[r²SCAN] orthorhombic ScIrZn (space group Cmcm): Sc 3d partial density of states at the Fermi level per eV per Sc atom = 0.71, Ir 5d partial density of states at the Fermi level per eV per Ir atom = 0.30, Zn 3d partial density of states at the Fermi level per eV per Zn atom = 0.015
[r²SCAN] alpha-FeP4 (space group P21/c): K/μ = 1.16, longitudinal speed of sound = 8.63 km/s, sound velocity vT (shear mode) = 5.47 km/s, vm = 6.01 km/s, Debye temperature TD = 736 K, minimum phonon thermal conductivity = 1.8 W/(m·K)
[r²SCAN] orthorhombic YGa (space group Cmcm): m(Y) = 0.10 μ_B
[r2SCAN shifted to the HSE06 gap] orthorhombic Sr2Pa(SH)S4 (space group Cmc21): theoretical energy difference ΔE (absorption onset minus band gap) = 0.19 eV, lowest photon energy with direct absorption coefficient α_dir ≥ 10 μm⁻¹ = 3.02 eV, direct absorption coefficient at 589 nm = 0.00 per μm, maximum theoretical PV efficiency for a 0.5-micrometer-thick absorber (direct absorption only) = 9.4 %
[r²SCAN] CaAu6Zn2 (space group P6/mmm): N(EF) with SOC = 0.35 per eV per atom
[r2SCAN+U] rhombohedral TiVF6 (space group R-3): μ_0M_s = 0.32 T
[r2SCAN+rVV10] C12H13B2N (space group P-1): C–H nearest-neighbor distance = 1.08 Å, H–B nearest-neighbor distance = 1.20 Å, C–N nearest-neighbor distance = 1.35 Å, distance between nearest carbon atoms = 1.37 Å
[r²SCAN] tetragonal La2ScPd4Sb3 (space group P-4m2): n(Pd 4d) per atom summed over filled states = 9.3, occupied Pd 4d band center relative to the Fermi level = -3.50 eV, n(Sb 5s) per atom summed over filled states = 1.5, occupied Sb 5s band center relative to the Fermi level = -10.17 eV, n(Sb 5p) per atom summed over filled states = 3.6, occupied Sb 5p band center relative to the Fermi level = -3.48 eV